Simulation summary

We ran r2SCAN+rVV10 on aniline adsorbed on GaAs(100)-(2×2), ending in As-S pairs (molecularly adsorbed at 0.78 per nm²) and found that its surface distortion energy is 0.03 eV, its deformation energy of the adsorbate is 0.01 eV, its interaction energy between the distorted adsorbate and distorted surface is -0.71 eV and its non-local van der Waals contribution to the adsorption energy is -0.37 eV.
We ran PBEsol ΔSCF on r2SCAN+rVV10 geometries on a surface Ti atom (bonded to 7 Si, and to 5 C of the adsorbate; 0.4 Å above the adsorbate-free surface's top heavy atom) beside reacted TiCp(NMe2)3 (split into C6H18N3Ti (on Si and Ti) and C5H5 (on Ti)) on pristine C54 TiSi₂(001) (adsorbed at a surface density of 0.64 × 10¹⁴ per cm²) (remark: its lab check passed, but had no case like this; the thin slab distorts; the surface is metastable, as it has a lower form; its calibration, in a metal, may not carry over; other products may be lower) and found that its BE(Ti 2p3/2) relative to the Fermi edge with single-line experimental calibration is 454.22 eV.
When the reaction Sc(TMEDA)* + 3 F* → Sc vacancy + ScF3(TMEDA)(g) (TMEDA = tetramethylethylenediamine) at a top Sc atom (originally bonded to 6 F) on six-coordinated surface site of ScF₃(100) (1.62 nm² surface cell) is calculated with HSE06-D3(BJ)//r2SCAN+rVV10 (remark: not checked against measurements; includes a rearrangement of the surface; the vacancy's form may be peculiar to r2SCAN+rVV10), the desorption energy of the etching product is 5.31 eV.
We ran r2SCAN+rVV10 on Hf₀.₅Zr₀.₅O₂:Zn (Pca2₁, 3.12% cation-site substitution, 1.56% of O sites vacant for charge balance) ((111) film with εxx = εyy = -2% in the film plane, one Zr₁₆Hf₁₅ZnO₆₃ SQS supercell, homogeneous reversal via space group Pbcm, O atoms traversing the cation planes) and found that its mean anion shift relative to the cation sublattice is 0.673 Å and its path-averaged Z* per anion is -2.00 e.
We ran r2SCAN on an O atom (bonded to 1 In and 2 Zn; 2.77 Å from the defect) at an O vacancy (charge 0; the missing O was bonded to 3 In and 1 Zn; nearest metals In at 1.7 Å, Zn at 1.9 Å, In at 2.5 Å, In at 2.6 Å and In at 3.2 Å) in amorphous oxide with a metal composition of In:Ga:Zn = 2:1:3 (remark: not checked against measurements; a learned potential made the glass; includes a lasting rearrangement of the glass; with the core hole its sign may differ) and found that its initial-state chemical shift of the O 1s binding energy from its mean in the defect-free film is -0.26 eV and its initial-state chemical shift of the O 1s XPS binding energy from the same atom's defect-free value is 0.10 eV.
We ran transition-state theory on ωB97M-V//r2SCAN+rVV10 with a CCSD(T) cluster correction on the reaction O-H* + O-AlBr2* → (O)2AlBr* + HBr (later ligand exchange; following O-H* + AlBr3 → O-AlBr2* + HBr; the grafted Al is bonded to one O and one OH of the surface) on non-crystalline SiO₂ with 4.1 surface OH per nm² (1.45 nm² surface cell) (remark: r2SCAN+rVV10 missed its lab check on barriers; one patch of a glass that a learned potential made; the products lie above the transition state) and found that its log₁₀ of the first-order rate constant for barrier crossing at 100 °C, in s⁻¹ is -3.6, its log₁₀ of the first-order rate constant for barrier crossing at 200 °C, in s⁻¹ is 0.0, its log₁₀ of the first-order rate constant for barrier crossing at 300 °C, in s⁻¹ is 2.4 and its log₁₀ of the first-order rate constant for barrier crossing at 400 °C, in s⁻¹ is 4.0.
When a Zn atom (bonded to 4 O at 1.89 to 2.14 Å) in amorphous In-Ga-Zn oxide (In:Ga:Zn = 1:1:2) (defect-free, quenched sample 8) is calculated with r2SCAN with semicore states (remark: such values missed their lab check; a learned potential made the glass), the C_Q (e²qQ/h) of ⁶⁷Zn is 28.4 MHz.
When restructured clean m-HfO₂(001) after adsorption of 11.4 HBr molecules per nm² (1.05 nm² surface cell) is calculated with r2SCAN+rVV10 (remark: a rebuilt layer, which a real surface needn't reach), the valence band maximum of the slab's upper half relative to vacuum is -7.54 eV and the vacuum-referenced CBM projected on the upper half of the slab is -3.67 eV.